Calculated properties

According to PBEsol, Si: the Si(001) surface with 1 C and 2 O added, structure c9ccf3 has an energy relative to the starting structure of -0.26 eV.